Formula	Space group	Theory	Difference between the direct and fundamental band gaps (HSE06+SOC) [eV]	HSE06 energy gap without minus with spin-orbit interaction [eV]
orthorhombic GeTe	Cmc21	HSE06 with spin-orbit coupling	0.50	0.10